Computed values

Task: estimate the HSE06 on r2SCAN geometries result for an O atom (bonded to 2 Ga and 1 Zn; 3.64 Å from the defect) at interstitial H (charge +1; as a hydroxyl; nearest metals Ga at 2.5 Å, Zn at 2.5 Å, Zn at 2.9 Å, In at 3.1 Å and In at 3.4 Å) in low-density non-crystalline InGaZnO4 (mass density 5.24 g/cm³) (remark: such values missed their lab check; a learned potential made the glass).
Answer: quadrupole coupling C_Q of ¹⁷O 3.75 MHz